{"formula": "Hg₄CdF₁₀", "sg": "I4/m, #87", "xc": "r2SCAN", "m*_DOS (electrons) [m_0]": 0.34, "NC (300 K) [cm^-3]": 5e+18, "splitting between the lowest and second-lowest conduction bands [eV]": 3.62, "hole effective mass mh* [m_0]": 9.1, "density of states effective mass of holes [m_0]": 12, "effective density of states in the valence band at room temperature [cm^-3]": 1.1e+21}
{"formula": "BaMg₂MnTe₄", "sg": "Cmcm, #63", "xc": "r²SCAN+rVV10", "m*_DOS (electrons) [m_0]": 1.5, "NC (300 K) [cm^-3]": 4.4e+19, "energy difference from the first conduction band to the next with the same spin [eV]": 0.00, "hole effective mass mh* [m_0]": 0.93, "density of states effective mass of holes [m_0]": 1.2, "effective density of states in the valence band at room temperature [cm^-3]": 3.4e+19}
{"formula": "BaRu₂O₆", "sg": "P3̄1m, #162", "xc": "r2SCAN", "m*_DOS (electrons) [m_0]": 7.6, "NC (300 K) [cm^-3]": 5.2e+20, "energy difference from the first conduction band to the next with the same spin [eV]": 0.18, "hole effective mass mh* [m_0]": 1.2, "density of states effective mass of holes [m_0]": 2.0, "effective density of states in the valence band at room temperature [cm^-3]": 7e+19}
{"formula": "Cs₂LiGaAs₂", "sg": "Ibam, #72", "xc": "r²SCAN+rVV10", "m*_DOS (electrons) [m_0]": 1.5, "NC (300 K) [cm^-3]": 4.7e+19, "splitting between the lowest and second-lowest conduction bands [eV]": 0.06, "hole effective mass mh* [m_0]": 0.97, "density of states effective mass of holes [m_0]": 1.5, "effective density of states in the valence band at room temperature [cm^-3]": 4.7e+19}
{"formula": "NaTl₃Cl₆", "sg": "P2₁/c, #14", "xc": "r²SCAN+rVV10", "m*_DOS (electrons) [m_0]": 1.3, "NC (300 K) [cm^-3]": 3.5e+19, "splitting between the lowest and second-lowest conduction bands [eV]": 0.31, "hole effective mass mh* [m_0]": 2.4, "density of states effective mass of holes [m_0]": 5.0, "effective density of states in the valence band at room temperature [cm^-3]": 2.8e+20}
{"formula": "C₁₁H₁₁NO₃", "sg": "P1̄, #2", "xc": "r²SCAN+rVV10", "m*_DOS (electrons) [m_0]": 4.4, "NC (300 K) [cm^-3]": 2.3e+20, "splitting between the lowest and second-lowest conduction bands [eV]": 0.01, "hole effective mass mh* [m_0]": 12, "density of states effective mass of holes [m_0]": 12, "effective density of states in the valence band at room temperature [cm^-3]": 1e+21}
{"formula": "Cu₅MnF₁₂", "sg": "C2/m, #12", "xc": "r²SCAN+U", "m*_DOS (electrons) [m_0]": 2.6, "NC (300 K) [cm^-3]": 1.1e+20, "energy difference from the first conduction band to the next with the same spin [eV]": 0.17, "hole effective mass mh* [m_0]": 2.5, "density of states effective mass of holes [m_0]": 3.9, "effective density of states in the valence band at room temperature [cm^-3]": 1.9e+20}
{"formula": "SrGd2Al2O7", "sg": "I4/mmm", "xc": "r2SCAN", "m*_DOS (electrons) [m_0]": 1.3, "NC (300 K) [cm^-3]": 3.7e+19, "energy difference from the first conduction band to the next with the same spin [eV]": 0.41, "hole effective mass mh* [m_0]": 1.7, "density of states effective mass of holes [m_0]": 4.3, "effective density of states in the valence band at room temperature [cm^-3]": 2.2e+20}
{"formula": "K₃PmSm₂Se₆", "sg": "C2/m, #12", "xc": "r²SCAN+rVV10", "m*_DOS (electrons) [m_0]": 1.3, "NC (300 K) [cm^-3]": 3.8e+19, "splitting between the lowest and second-lowest conduction bands [eV]": 0.37, "hole effective mass mh* [m_0]": 0.72, "density of states effective mass of holes [m_0]": 1.4, "effective density of states in the valence band at room temperature [cm^-3]": 4e+19}
{"formula": "Na₄MnGe₂Se₆", "sg": "C2, #5", "xc": "r2SCAN", "m*_DOS (electrons) [m_0]": 1.4, "NC (300 K) [cm^-3]": 4.1e+19, "energy difference from the first conduction band to the next with the same spin [eV]": 0.26, "hole effective mass mh* [m_0]": 5.8, "density of states effective mass of holes [m_0]": 6.4, "effective density of states in the valence band at room temperature [cm^-3]": 4.1e+20}
{"formula": "CdUO₄", "sg": "R3̄m, #166", "xc": "r2SCAN", "m*_DOS (electrons) [m_0]": 14, "NC (300 K) [cm^-3]": 1.3e+21, "splitting between the lowest and second-lowest conduction bands [eV]": 0.15, "hole effective mass mh* [m_0]": 1.6, "density of states effective mass of holes [m_0]": 6.7, "effective density of states in the valence band at room temperature [cm^-3]": 4.4e+20}
{"formula": "Tl₂SnSeS", "sg": "P2₁/m, #11", "xc": "r²SCAN+rVV10", "m*_DOS (electrons) [m_0]": 1.0, "NC (300 K) [cm^-3]": 2.5e+19, "splitting between the lowest and second-lowest conduction bands [eV]": 0.00, "hole effective mass mh* [m_0]": 0.22, "density of states effective mass of holes [m_0]": 0.26, "effective density of states in the valence band at room temperature [cm^-3]": 3.3e+18}
{"formula": "LiSi₂B", "sg": "P4₂/nmc, #137", "xc": "r2SCAN", "m*_DOS (electrons) [m_0]": 2.4, "NC (300 K) [cm^-3]": 9.2e+19, "splitting between the lowest and second-lowest conduction bands [eV]": 0.00, "hole effective mass mh* [m_0]": 0.28, "density of states effective mass of holes [m_0]": 0.28, "effective density of states in the valence band at room temperature [cm^-3]": 3.7e+18}
{"formula": "CoGaIO₆", "sg": "P3̄1c, #163", "xc": "r2SCAN", "m*_DOS (electrons) [m_0]": 0.42, "NC (300 K) [cm^-3]": 6.7e+18, "energy difference from the first conduction band to the next with the same spin [eV]": 0.63, "hole effective mass mh* [m_0]": 14, "density of states effective mass of holes [m_0]": 33, "effective density of states in the valence band at room temperature [cm^-3]": 4.7e+21}
{"formula": "Cs4ZnP2", "sg": "R-3m", "xc": "r²SCAN+rVV10", "m*_DOS (electrons) [m_0]": 0.33, "NC (300 K) [cm^-3]": 4.7e+18, "splitting between the lowest and second-lowest conduction bands [eV]": 0.91, "hole effective mass mh* [m_0]": 1.5, "density of states effective mass of holes [m_0]": 2.8, "effective density of states in the valence band at room temperature [cm^-3]": 1.2e+20}
{"formula": "Sn₂GeS₄", "sg": "P2₁/m, #11", "xc": "r²SCAN+rVV10", "m*_DOS (electrons) [m_0]": 0.77, "NC (300 K) [cm^-3]": 1.7e+19, "splitting between the lowest and second-lowest conduction bands [eV]": 0.55, "hole effective mass mh* [m_0]": 0.59, "density of states effective mass of holes [m_0]": 0.97, "effective density of states in the valence band at room temperature [cm^-3]": 2.4e+19}